| Formula | Case | Theory | Remark | Result |
|---|---|---|---|---|
| hydroxylated hexagonal La2O3(0001) surface at a coverage of 10.0 OH nm⁻² | surface O atom (bonded to H and 2 La, and to Zr of the adsorbate; donating an H bond to O; level with the adsorbate-free surface's top heavy atom; one of 2 alike) beside the adsorbed product of the step O-H* + ZrCl4 → O-ZrCl3* + HCl, adsorbate coverage of 0.83 per nm² | r2SCAN ΔSCF on r2SCAN+rVV10 geometries | its lab check passed, but had no case like this; one of several forms of this termination; the surface is metastable, as it has a lower form; the substrate's O line converged slowly; the product may have lower forms | ΔBE_initial(O 1s) vs. substrate peak 1.44 eV |
| Si4O5N2 layer on the (001) surface of silicon | O atom (bonded to 2 Si at 1.63 to 1.64 Å with an angle of 130°; 0.2 Å from the defect's centre; 3.2 Å into the amorphous Si4O5N2 from the interface) at an N vacancy (charge 0; spin moment 1 μB; 3.0 Å into the amorphous Si4O5N2 from the interface) in a stack | PBEsol ΔSCF on HSE06 geometries | atoms' shifts narrowly missed their lab check; one small model of the interface; atoms move off their sites | ΔE_init(O 1s) relative to the mean binding energy inside defect-free a-Si4O5N2 -0.31 eV; core-hole relaxation contribution to the O 1s chemical shift vs. the defect-free a-Si4O5N2 interior average -0.30 eV |
| a-Al2O3/a-InGaZn4O7 stack | O atom (bonded to 2 Al at 1.78 to 1.81 Å and 1 Zn at 2.20 Å; 4.1 Å from the defect's centre; 0.6 Å into the amorphous Al2O3 from the interface) at an O vacancy with 2 N in place of 2 O beside it (charge +3; spin moment 1 μB; 1.3 Å into the amorphous Al2O3 from the interface) in a stack | PBEsol ΔSCF on HSE06 geometries | atoms' shifts narrowly missed their lab check; one small model of the interface; includes a wider rearrangement of the stack; atoms move off their sites | ΔE_init(O 1s) relative to the mean binding energy inside defect-free a-Al2O3 0.91 eV; core-hole relaxation contribution to the O 1s chemical shift vs. the defect-free a-Al2O3 interior average -0.57 eV |
| amorphous SiO2 with 4.1 OH per nm² | O atom (in a molecule with no bond to the surface; bonded to C; accepting 2 H bonds from O) of intact adsorbed HCHO, coverage 0.69 per nm² | r2SCAN ΔSCF on r2SCAN+rVV10 geometries | its lab check passed, but had no case like this; one small patch, and a learned potential made the glass; the surface is metastable, as it has a lower form; at best metastable, as a reacted form is lower | ΔBE_initial(O 1s) vs. substrate peak 1.20 eV |
| fluorinated monoclinic HfO2(001), with 7.6 bridging F per nm² | O atom (bonded to O and 2 Hf of the surface) of adsorbed atomic O, coverage 0.95 per nm² | r2SCAN ΔSCF on r2SCAN+rVV10 geometries | its lab check passed, but had no case like this; one of several forms of this termination; the surface is metastable, as it has a lower form | ΔBE_initial(O 1s) vs. substrate peak 1.41 eV |
| pristine Cu2O (111) facet | surface O atom (bonded to N of the adsorbate; 2.6 Å above the adsorbate-free surface's top heavy atom) beside reacted NF3 (split into NO (with O from the slab, with no bond to the surface) and 3 × F (on Cu)), adsorbate coverage of 0.81 per nm² | r2SCAN ΔSCF on r2SCAN+rVV10 geometries | its lab check passed, but had no case like this; another termination may be more stable; the surface is metastable, as it has a lower form; includes a rearrangement of the slab; other products may be lower; functionals disagree widely | ΔBE_initial(O 1s) vs. substrate peak 4.90 eV |
| bare Si(111), with adatoms and rest atoms (2×2) | O atom (bonded to H and C, and to Si of the surface) of intact adsorbed MeOH, coverage 0.65 per nm² | r2SCAN ΔSCF on r2SCAN+rVV10 geometries | not checked against measurements; the real surface's full reconstruction is left out | initial-state part of the O 1s shift (relative to O bonded to H and C in gaseous MeOH) 3.83 eV |